Calculations on RbLuSe2 (R-3m, No. 166) with HSE06 hybrid DFT yield a computed direct band gap of 3.60 eV, a computed E_gap with SO coupling of 2.59 eV and a computed min. direct gap (incl. SOC) of 3.42 eV.
With HSE06 hybrid DFT, we obtain for C17H16ClNO (P21) a computed direct band gap of 4.10 eV and a computed E_gap with SO coupling of 3.94 eV.
Calculations on FrCmPo2 (R-3m, No. 166) with HSE06 hybrid DFT yield a computed direct band gap of 1.81 eV.
Calculations on LaPS4 (P21/m, No. 11) with HSE06 hybrid DFT yield a computed direct band gap of 2.43 eV and a computed E_gap with SO coupling of 2.42 eV.